DFT results

InGa₃Se₂S₂ [P3m1, #156], at 3 GPa by PBE+D3(BJ) -> volume 22.5 Å³ per atom